| crystal | symmetry | system | measured | method | remark | result |
|---|---|---|---|---|---|---|
| 1T-niobium disulfide | P-3m1 | - | - | r2SCAN+D3(BJ) | - | density of states N(E) averaged over approximately EF ± 0.4 eV 0.517 states/eV per atom |
| La2CoPdGe4Si2 | P4mm | 2 + 2 superlattice | - | PBEsol | - | density of states N(E) averaged over approximately EF ± 0.4 eV 0.343 states/eV per atom |
| Sc3GeS2 | Immm | - | - | TM | - | density of states N(E) averaged over approximately EF ± 0.4 eV 0.326 states/eV per atom |
| PdPtNi6 | P-6m2 | 1 + 1 superlattice | - | TASK | - | density of states N(E) averaged over approximately EF ± 0.4 eV 1.449 states/eV per atom; spin polarisation near the Fermi level -82.02 %; maximum spin magnetic moment on a single atom 0.877 μB |
| Hf2Pd2Ni2ZnGa | P-4m2 | superlattice with 2/2 periodicity | - | r2SCAN | - | density of states N(E) averaged over approximately EF ± 0.4 eV 0.564 states/eV per atom |
| CuNiO2 | Pmmm | superlattice with 3/3 periodicity | - | HSE06 | - | density of states N(E) averaged over approximately EF ± 0.4 eV 0.193 states/eV per atom |
| PtAuAl | Cmmm | 1 + 1 superlattice | - | WC | - | density of states N(E) averaged over approximately EF ± 0.4 eV 0.329 states/eV per atom |
| Cr4In | I4/m | - | - | PBEsol | not the ground state; doubtful | density of states N(E) averaged over approximately EF ± 0.4 eV 0.821 states/eV per atom |
| Mg4NiPdAl2 | P-3m1 | superlattice with 2/2 periodicity | - | PBEsol | doubtful: the k-mesh, or the interpolation on it, may be too coarse | density of states N(E) averaged over approximately EF ± 0.4 eV 0.335 states/eV per atom |
| HfZrNi4Si4 | Cmme | 2 + 2 superlattice | - | PBEsol | - | density of states N(E) averaged over approximately EF ± 0.4 eV 0.574 states/eV per atom |
| Sc6BC | P2/m | superlattice with 1/1 periodicity | - | r2SCAN | doubtful: the average over energy may be far from the value at the Fermi level itself, and can even change the other way | density of states N(E) averaged over approximately EF ± 0.4 eV 1.083 states/eV per atom |
| Ce2CuAgO2S2 | P21/m | superlattice with 2/2 periodicity | - | r2SCAN | - | density of states N(E) averaged over approximately EF ± 0.4 eV 0.745 states/eV per atom; spin polarisation near the Fermi level 81.71 %; maximum spin magnetic moment on a single atom 0.828 μB |
| Hf6PtPd | Pm-3 | - | - | PBEsol | - | density of states N(E) averaged over approximately EF ± 0.4 eV 1.053 states/eV per atom |
| FeCoZnSi | Pmma | superlattice with 2/2 periodicity | - | r2SCAN | - | density of states N(E) averaged over approximately EF ± 0.4 eV 0.653 states/eV per atom; spin polarisation near the Fermi level -33.83 %; maximum spin magnetic moment on a single atom 2.123 μB |
| Co2NiPdSi4 | P1 | superlattice with 2/2 periodicity | - | PBEsol | - | density of states N(E) averaged over approximately EF ± 0.4 eV 0.370 states/eV per atom |
| HfTiNi3CuGa2 | P3m1 | 1 + 1 superlattice | - | r2SCAN | - | density of states N(E) averaged over approximately EF ± 0.4 eV 0.504 states/eV per atom |
| Hf4PdCu | Cmmm | - | - | vdW-DF-C09 | - | density of states N(E) averaged over approximately EF ± 0.4 eV 0.621 states/eV per atom |
| Mg4Ru2CuAg | P4/mmm | 1 + 1 superlattice | - | WC | - | density of states N(E) averaged over approximately EF ± 0.4 eV 0.506 states/eV per atom |
| Hf4Co2NiPd | Pmm2 | superlattice with 1/1 periodicity | - | HSE06 | - | density of states N(E) averaged over approximately EF ± 0.4 eV 0.498 states/eV per atom |
| RhGe (rhodium germanide) | Pnma | - | - | HSE06 | - | density of states N(E) averaged over approximately EF ± 0.4 eV 0.319 states/eV per atom |
| Ir3Sn | Pm-3m | - | - | PBEsol | - | density of states N(E) averaged over approximately EF ± 0.4 eV 0.993 states/eV per atom |
| ordered NdIn0.5Al0.5 | P4/mmm | - | - | HSE06 | doubtful: the cell isn't fully relaxed | density of states N(E) averaged over approximately EF ± 0.4 eV 0.535 states/eV per atom; spin polarisation near the Fermi level 16.87 %; maximum spin magnetic moment on a single atom 3.085 μB |
| VCrB2 | C2/m | 4 + 4 superlattice | - | PBEsol | - | density of states N(E) averaged over approximately EF ± 0.4 eV 0.523 states/eV per atom |
| Zr2CN | P4/mmm | superlattice with 1/1 periodicity | - | mBEEF | - | density of states N(E) averaged over approximately EF ± 0.4 eV 0.241 states/eV per atom |
| tetragonal yttrium dicarbide | I4/mmm | - | - | PBEsol | - | density of states N(E) averaged over approximately EF ± 0.4 eV 0.253 states/eV per atom |
| Pt2Mo-type MoNi2 | Immm | - | - | LDA | - | density of states N(E) averaged over approximately EF ± 0.4 eV 0.714 states/eV per atom |
| Nb2RuCo3 | R-3m | - | - | PBEsol | - | density of states N(E) averaged over approximately EF ± 0.4 eV 1.451 states/eV per atom |
| B2 MnRh | - | - | MnRh (tetragonal CuAu (L1_0) type, P4/mmm): ordered moment 2.3 μB (for Mn, 77 K, neutron diffraction) | SCAN+rVV10 | - | density of states N(E) averaged over approximately EF ± 0.4 eV 0.771 states/eV per atom; spin polarisation near the Fermi level 68.32 %; maximum spin magnetic moment on a single atom 3.700 μB |
| Ta5VAu2 | P-4m2 | - | - | LDA | - | density of states N(E) averaged over approximately EF ± 0.4 eV 1.174 states/eV per atom; spin polarisation near the Fermi level 4.05 %; maximum spin magnetic moment on a single atom 0.524 μB |
| CaPt2Sb2 | P4/nmm | - | - | r2SCAN | - | density of states N(E) averaged over approximately EF ± 0.4 eV 0.439 states/eV per atom |
| YCu3As2 | P-3m1 | - | - | LDA | - | density of states N(E) averaged over approximately EF ± 0.4 eV 0.121 states/eV per atom |
| MgAu2Ga | P63/mmc | - | - | WC | - | density of states N(E) averaged over approximately EF ± 0.4 eV 0.225 states/eV per atom |